Computed values

Calculations on La2YPd9 (P4/mmm) with DFT-r2SCAN yield an EFG V_zz (La) of -0.75 ×10²¹ V/m², an EFG asymmetry (La) of 0.00, a La quadrupolar coupling magnitude of 3.72 MHz and a highest-frequency La NQR line of 0.797 MHz.

Calculations on Ba7AuBi2O2 (I4/mmm, No. 139) with r2SCAN+rVV10 yield an EFG V_zz (Bi) of -11.4 ×10²¹ V/m², an EFG asymmetry (Bi) of 0.09, a Bi quadrupolar coupling magnitude of 117 MHz, a highest-frequency Bi NQR line of 19.4 MHz, an EFG V_zz (O) of 2.46 ×10²¹ V/m² and an EFG asymmetry (O) of 0.06.

Calculations on SrMg2Ir2B (P4/mmm, No. 123) with DFT-r2SCAN yield an EFG V_zz (Sr) of -3.19 ×10²¹ V/m², an EFG asymmetry (Sr) of 0.00, a Sr quadrupolar coupling magnitude of 23.6 MHz, a highest-frequency Sr NQR line of 3.93 MHz, an EFG V_zz (Mg) of -1.58 ×10²¹ V/m² and an EFG asymmetry (Mg) of 0.00.

Calculations on Li2PbMnF6 (R3, No. 146) with r2SCAN+U yield an EFG V_zz (Pb) of 7.65 ×10²¹ V/m², an EFG asymmetry (Pb) of 0.00, an EFG V_zz (Mn) of 1.30 ×10²¹ V/m², an EFG asymmetry (Mn) of 0.00, a Mn quadrupolar coupling magnitude of 10.4 MHz and a highest-frequency Mn NQR line of 3.12 MHz.